r2SCAN+D3(BJ) predicts that Si8H19AlCl2N2 [P2_1, monoclinic] has a ΔEf of -0.25 eV/atom.
SOGGA gives Y2S3 [P2_1/m, monoclinic] (on the lattice of Bi2S3) a GH of 18.63 GPa, an aggregate Young's modulus Y (VRH) of 43.50 GPa, a ν (Hill average) of 0.168, a longitudinal wave velocity of the polycrystalline aggregate of 3.765 km/s and an aggregate shear-wave velocity VS of 2.379 km/s.
PBEsol gives Ti2FeIrCo2Al2 [P-4m2, tetragonal] an elastic stiffness constant C13 of 186.9 GPa, an elastic stiffness constant C33 of 278.3 GPa, an elastic stiffness constant C44 of 131.5 GPa, a maximum atom-resolved spin moment of 0.467 Bohr magnetons, a ν (Hill average) of 0.318 and a longitudinal wave velocity of the polycrystalline aggregate of 6.212 km/s.
HSE06 predicts that LaOs2Ge2 [I4/mmm, tetragonal] has a theoretical energy band gap of 0.00 eV.